formula; symmetry; case; functional; result
Ti6Co16Si7; Fm-3m; -; r2SCAN; "maximum phonon frequency 505 cm^-1; average phonon frequency 256 cm^-1; Debye temperature from the mean phonon frequency 492 K; widest phononic band gap 42 cm^-1; vibrational zero-point energy 47.7 meV atom⁻¹; mass-specific isochoric heat capacity at 298 K 0.442 J/(g K)"
Cu3Au-type Pt3In; -; Pt 4f level, reference: platinum, in space group 225; r2SCAN; "BE relative to E_F 71.11 eV; core-level shift (CLS) 0.04 eV; initial-state CLS -0.36 eV; BE shift due to core-hole screening 0.40 eV"
TlSbP2Se6; P21; -; r²SCAN+rVV10 and r²SCAN; "largest longitudinal piezoelectric stress constant 0.40 C m⁻²; largest longitudinal piezoelectric charge coefficient 23.1 pC/N; max. shear d coefficient 25.5 pC/N; unsigned hydrostatic piezo coefficient d_h 15.2 pC/N; maximum longitudinal piezoelectric voltage coefficient 172 mV m/N; max. thickness-mode k² 5.1 %"
Ti2GaN; P63/mmc; calculated at 600 K; r2SCAN; "cubic anharmonic force as a percentage of the harmonic force at classical thermal displacements 19; percentage of the inverse lifetime of heat-carrying phonons due to four-phonon collisions 10; coherences' conductivity κ_C as a percentage of total lattice thermal conductivity 1"